Task: estimate the PET-OMAD-S (machine-learned potential) result for intermetallic Sr2IrPt3In4 [P-4m2].
Answer: G_Hill 12.58 GPa, modulus of elasticity (Hill average) 36.05 GPa, stiffness matrix element C11 106.6 GPa, stiffness matrix element C12 67.07 GPa, stiffness matrix element C13 89.40 GPa and stiffness matrix element C33 132.2 GPa